Calculations on wurtzite GaN containing 8.33 at.% lanthanum relative to total cations ((0001) film at -1% biaxial strain, one quasi-random Ga44La4N48 cell) with DFT-LDA (remark: not checked against measurements) yield an a lattice parameter of 3.190 Å and a c-axis lattice constant of 5.242 Å. Calculations on gadolinium replacing hafnium in orthorhombic ZrHfO$_{4}$ (space group Cmmm) with HSE (remark: a lower state may be missing; a further charge may be stable; not checked against measurements) yield a highest stable charge q of 1 e and a lowest thermodynamically stable charge state of -1 e. Calculations on the gas-phase dissociative ionization e⁻ + nPrSH → CH2CH2SH + CH3⁺ + 2 e⁻ (parent molecule: 1-propanethiol) with B2GP-PLYP-D3(BJ)//ωB97X-D3(BJ) (remark: not checked against measurements) yield a thermochemical onset at 0 K of 13.42 eV. With one-shot HSE06 on r2SCAN+rVV10 orbitals and geometries, we obtain for a free-standing rutile (P42/mnm) TiO$_{2}$(100) slab with 8 cation layers (bare) (remark: not checked against measurements; the k-mesh can miss a band edge) an ionization energy averaged over both surfaces of 8.52 eV. Calculations on the reaction MoCp(CO)2(NO)(g) + 3 HCOOH(g) → Mo(s) + HCN(g) + 9 CO(g) + 5 H2(g) with optB88-vdW//rev-vdW-DF2 (remark: this method missed its lab check, putting depositions too far uphill) yield a reaction energy (electronic) of 9.64 eV, a ΔG$_{rxn}$ (200 °C, each gas at 1 bar) of 0.65 eV, a ΔG$_{rxn}$ (300 °C, each gas at 1 bar) of -0.91 eV and a ΔG$_{rxn}$ (400 °C, each gas at 1 bar) of -2.47 eV. With rev-vdW-DF2, we obtain for CHC adsorbed on the Si-precovered (13.0 nm⁻²), Ni/Si-terminated (111) surface of NiSi (1.16 nm² cell) a closest C(ads)–Si(surf) contact of 1.81 Å, an intra-adsorbate C–C bond length of 1.47 Å and a C-H bond length of the adsorbed species of 1.10 Å. Calculations on single Na atom on S-deficient freestanding monolayer 1T-PtS$_{2}$, with a closest pair of S atoms removed from the top and bottom surfaces (where it lands, in a periodic sheet of 46 atoms) with HSE06+rVV10 on r2SCAN+rVV10 geometries yield an E$_{HOMO}$ − E$_{vac}$ (atom side) of -5.41 eV and a lowest unoccupied molecular orbital (LUMO) energy with respect to the vacuum on the atom's side of the sheet of -4.22 eV. Calculations on the reaction O-H* + SiH3(NiPr2) → O-SiH2(NiPr2)* + H2 (SiH3(NiPr2) = (diisopropylamino)silane) on methylated amorphous SiO2 (a model of SiOCH), with 2.8 Si-CH3 and 1.4 OH per nm² (1.45 nm² cell) with ωB97M-V//r2SCAN+rVV10 (remark: r2SCAN+rVV10 missed its lab check on barriers; one patch of a glass that a learned potential made; the slab may have a lower form) yield a surface reaction barrier starting from the adsorbed state of 1.72 eV and a transition-state level, with the zero of energy at the separated reactants of 0.91 eV. Calculations on an O atom (in HO2; bonded to O, and to 2 Ru of the surface) of reacted O2 (turned into HO2 (with H from the slab, on Ru)) on Ru(0001) with one fcc-bound H atom per top-layer Ru atom (coverage 0.99 per nm²) with r2SCAN+rVV10 (remark: other products may be lower) yield an O–O bond length of 1.49 Å, a closest O–Ru contact distance to the surface of 2.13 Å, a longest O–Ru bond length to the surface of 2.14 Å and a height above the topmost non-hydrogen atom of the adsorbate-free surface of 1.7 Å. Calculations on single Zn atom on freestanding 1H-WSe$_{2}$ monolayer with two adjacent Se vacancies in the top Se layer with r2SCAN+rVV10 (remark: not checked against measurements) yield an energy barrier for penetration through the sheet from above, measured from the landing site of 2.89 eV, a ΔE‡ for upward passage through the sheet, relative to the landing site on the lower face of 2.11 eV and an out-of-plane migration barrier through the layer, starting at the deepest site of 2.91 eV. With RPBE + harmonic transition-state theory, we obtain for migration of the nitrogen interstitial in cubic Ni (space group Fm$\bar{3}$m) (ferromagnetic, under 1 bar each of NH3 and H2, as if the solution stayed dilute and no compound formed) (remark: this method missed its lab check on diffusivities) a log₁₀ of the permeability Φ (atoms m⁻¹ s⁻¹) at 100 °C of -15.0, a log₁₀ of the permeability Φ (atoms m⁻¹ s⁻¹) at 400 °C of 2.4 and a log₁₀ of the permeability Φ (atoms m⁻¹ s⁻¹) at 800 °C of 10.6. With DLPNO-CCSD(T)/CBS//B3LYP-D4 plus ωB97M-V/SMD solvation, we obtain for acid hydrolysis of the Si–N bond in the silicon nitride cluster model Si(NH$_{2}$)$_{2}$F-NHSiH$_{3}$ by H$_{3}$O⁺ in aqueous solution (no further explicit waters, etchant at 1 mol/L, associative path) (remark: this method missed its lab check; with so few waters the separated reactants lie too high, so the etchant seems too reactive) a Gibbs free energy of the reactant complex relative to the separated reactants at 25 °C of -67.2 kJ mol⁻¹, a Gibbs energy of activation for TS1 measured from the separated reactants (Si-O formation and H transfer, 25 °C) of 0.8 kJ mol⁻¹, a relative free energy ΔG of the adduct IM1 at 25 °C (separated reactants taken as zero) of -136.7 kJ mol⁻¹, a ΔG of TS2 vs. separated reactants (H transfer, 25 °C) of 0.5 kJ mol⁻¹, a relative Gibbs energy of the adduct INT2 (25 °C, separated reactants as zero) of -114.6 kJ mol⁻¹ and a TS3 free energy vs. free reactants (Si-N bond rupture, 25 °C) of -81.4 kJ mol⁻¹.